Computed values

1. Zr₂Nb₃CN₄ [Immm]: PET-OMAD-S (machine-learned potential) ΔEf -1.3 eV atom⁻¹
2. In₂Ga₂Al₃As₇ [I4̄m2]: DFT-PBEsol ΔEf -0.3 eV atom⁻¹